Compound  Space group  System  Method  Remark  Result
Co3MoTi4(110) slab  P4/mmm  film thickness 6.4 Å  r2SCAN  -  density of states within about 0.2 eV of the Fermi energy 0.892 states/eV per atom
Co3Ge2  R-3m  -  PBEsol  -  density of states within about 0.2 eV of the Fermi energy 1.056 states/eV per atom; spin polarization P close to the Fermi level -41.27 %; maximum local spin moment 0.325 μ_B
Sn3FeCa  I4mm  -  SCAN+rVV10  -  density of states within about 0.2 eV of the Fermi energy 0.516 states/eV per atom; spin polarization P close to the Fermi level -33.13 %; maximum local spin moment 1.914 μ_B
GaCuY2(110) slab  Fm-3m  film thickness 4.9 Å  mBEEF  -  density of states within about 0.2 eV of the Fermi energy 0.894 states/eV per atom
Mo5Ta4Ti(110) slab  P4/mmm  film thickness 4.5 Å  r²SCAN+D3(BJ)-ATM  doubtful  density of states within about 0.2 eV of the Fermi energy 1.381 states/eV per atom
LaSr2Te3(10-10) slab  P-3m1  film thickness 11.9 Å  vdW-DF  -  density of states within about 0.2 eV of the Fermi energy 0.517 states/eV per atom
Al5Ni2Nb(100) slab  I4/mmm  film thickness 3.9 Å  PBEsol  -  density of states within about 0.2 eV of the Fermi energy 0.551 states/eV per atom
Zr2N(10-10) slab  P-3m1  film thickness 8.5 Å  r2SCAN  -  density of states within about 0.2 eV of the Fermi energy 1.140 states/eV per atom
CoRu5Sc6(001) slab  Immm  film thickness 6.7 Å  vdW-DF-cx  -  density of states within about 0.2 eV of the Fermi energy 1.199 states/eV per atom
AlInPd2  P4/mmm  -  r²SCAN+SOC  -  density of states within about 0.2 eV of the Fermi energy 0.315 states/eV per atom
Mo2W3Nb4  P-3m1  -  r²SCAN+SOC  -  density of states within about 0.2 eV of the Fermi energy 0.517 states/eV per atom
In3Se2  Fdd2  -  r²SCAN-L  -  density of states within about 0.2 eV of the Fermi energy 0.185 states/eV per atom